Calculated properties

tetragonal MnMoTa2 in P4/mmm, zirconium substitutional on tantalum, 1-in-16 replacement
functional: r2SCAN+SOC
density of states within about 0.4 eV of the Fermi energy: 0.626 states/eV per atom

monoclinic Ni2Pt4GeSi2 in Pm, arsenic substitutional on silicon (site 2 of 2), 1-in-8 replacement
functional: GGA-PBEsol
density of states within about 0.4 eV of the Fermi energy: 0.230 states/eV per atom

tetragonal GaIr2Sr2Si in P4mm, neutral iridium on the gallium site, supercell size: 24 atoms
functional: GGA-PBEsol
density of states within about 0.4 eV of the Fermi energy: 0.470 states/eV per atom

monoclinic Ag4Pt7IrZr4 in C2, well-separated dopants
functional: r²SCAN
density of states within about 0.4 eV of the Fermi energy: 0.361 states/eV per atom

rhombohedral Al2IrLa in R3m, nickel substitutional on iridium, 1-in-16 replacement
functional: rev-vdW-DF2
density of states within about 0.4 eV of the Fermi energy: 0.692 states/eV per atom

tetragonal Cu4RbSe3 in P4/mmm
functional: r²SCAN
density of states within about 0.4 eV of the Fermi energy: 0.493 states/eV per atom

tetragonal Sn7Rh5 in I4mm, neutral vacant rhodium site (10-fold site), supercell size: 36 atoms
functional: r2SCAN+rVV10
density of states within about 0.4 eV of the Fermi energy: 0.388 states/eV per atom

tetragonal In3Pd12W in P4/mmm
functional: rev-vdW-DF2
density of states within about 0.4 eV of the Fermi energy: 0.526 states/eV per atom

monoclinic BiAuMgTe3 in P2_1/m
functional: LDA
density of states within about 0.4 eV of the Fermi energy: 0.252 states/eV per atom

rhombohedral Zn3Mg4 in R-3, copper substitutional on magnesium (next to 8 Mg and 6 Zn), 1-in-16 replacement
functional: r²SCAN
density of states within about 0.4 eV of the Fermi energy: 0.276 states/eV per atom

monoclinic Pb2RuCaO6 in P2_1/c, neutral vacant lead site, supercell size: 40 atoms
functional: GGA-PBEsol
density of states within about 0.4 eV of the Fermi energy: 0.366 states/eV per atom
DOS spin polarization near EF: 23.87 %
total spin magnetic moment of the cell: 5.364 μB
maximum atom-resolved spin moment: 0.838 μB

cubic In4Ni4Co4ZrHf3 in P-43m
functional: GGA-PBEsol
density of states within about 0.4 eV of the Fermi energy: 0.788 states/eV per atom
DOS spin polarization near EF: -9.89 %
maximum atom-resolved spin moment: 0.546 μB
excess enthalpy over a mechanical mixture of F-43m HfCoNiIn and F-43m ZrCoNiIn: 0.156 meV atom⁻¹

BaLaCuO4 in Fmm2
functional: GGA-PBEsol
remark: doubtful: it relaxed to a cell whose proportions differ from the given one's by over 8%
density of states within about 0.4 eV of the Fermi energy: 0.272 states/eV per atom

monoclinic Y3GeTe2 in C2/m, hafnium substitutional on yttrium (site 2 of 2), 1-in-18 replacement
functional: optPBE-vdW
density of states within about 0.4 eV of the Fermi energy: 0.366 states/eV per atom

FePt2Ni in P4mm, neutral Pt vacancy (next to 4 Ni and 8 Pt), 32-atom cell
functional: GGA-PBEsol
density of states within about 0.4 eV of the Fermi energy: 1.146 states/eV per atom
DOS spin polarization near EF: -28.08 %
total spin magnetic moment of the cell: 31.54 μB
maximum atom-resolved spin moment: 2.935 μB

tetragonal Ta2Si (ditantalum silicide) in I4/mcm, ruthenium substitutional on tantalum, 1-in-16 replacement
functional: N12
density of states within about 0.4 eV of the Fermi energy: 0.606 states/eV per atom

orthorhombic Al6Fe in Cmcm
functional: PBEsol+SOC
density of states within about 0.4 eV of the Fermi energy: 0.327 states/eV per atom

triclinic FeCd4OTeSe3 in P1
functional: GGA-PBEsol
density of states within about 0.4 eV of the Fermi energy: 0.322 states/eV per atom
DOS spin polarization near EF: -91.05 %
maximum atom-resolved spin moment: 3.177 μB
excess enthalpy over a mechanical mixture of I-4 Cd4FeOSe4 and I-4 Cd4FeOTe4: 3.918 meV atom⁻¹

rock-salt zirconium mononitride in Fm-3m, lithium substitutional on zirconium, x_Li = 12.5%
functional: GGA-PBEsol
density of states within about 0.4 eV of the Fermi energy: 0.259 states/eV per atom

monoclinic Ni6PtFe2 in C2/m
functional: BEEF-vdW
density of states within about 0.4 eV of the Fermi energy: 1.010 states/eV per atom
DOS spin polarization near EF: -57.74 %
maximum atom-resolved spin moment: 2.817 μB

cubic Pd3V in Pm-3m
functional: HISS
density of states within about 0.4 eV of the Fermi energy: 0.561 states/eV per atom
DOS spin polarization near EF: -17.98 %
maximum atom-resolved spin moment: 2.497 μB

hexagonal Pt2Ir3La in P6/mmm
functional: HSE
density of states within about 0.4 eV of the Fermi energy: 0.548 states/eV per atom

hexagonal Al3FeTi2 in P6_3/mmc, neutral vacant titanium site, supercell size: 36 atoms
functional: GGA-PBEsol
density of states within about 0.4 eV of the Fermi energy: 0.882 states/eV per atom
total spin magnetic moment of the cell: 0.000 μB
maximum atom-resolved spin moment: 0.000 μB

monoclinic Y4SbBi3 in P2/c, tellurium substitutional on bismuth (site 3 of 3), x_Te = 8.33%
functional: r²SCAN
remark: doubtful
density of states within about 0.4 eV of the Fermi energy: 0.168 states/eV per atom